Calculated properties

Crystal; Space group; System; Method; Result
rhombohedral O12 W1 Y6; No. 148; niobium-on-tungsten substitution; r²SCAN with HSE06 band edges; "ε(1−/0) − E_v 0.98 eV; E_c − ε(1−/0) 3.55 eV"
tetragonal Ca3 Mn2 O12 Si3; No. 88; (110) slab, outermost layer a half layer of O, subsurface Mn₄O₄, from the bulk band edges; HSE06; valence band maximum below the vacuum level 6.69 eV
Cu2CoB2O6; P21/c; (10-1) surface, ending in O over 2 Cu and 2 O, from the bulk band edges; r²SCAN+U; valence band maximum below the vacuum level 5.95 eV
leiteite (zinc metaarsenite); -; fluorine-on-oxygen substitution, crystallographic site 4e at (0.5, 0.24, 0.69), synthesis conditions most favoring the defect; r²SCAN+rVV10 with HSE06 band edges; "formation energy in the +1 charge state with the Fermi level at the valence band maximum -1.29 eV; formation energy in the 0 charge state with the Fermi level at the valence band maximum 1.78 eV; formation energy in the -1 charge state with the Fermi level at the valence band maximum 5.25 eV"